Task: estimate the r2SCAN+U result for double perovskite WFeCa2O6.
Answer: highest magnetic moment on any atom 3.92 Bohr magnetons, μ_0M_s 0.00 T and min(E_non-FM) − EFM -123.8 meV per magnetic atom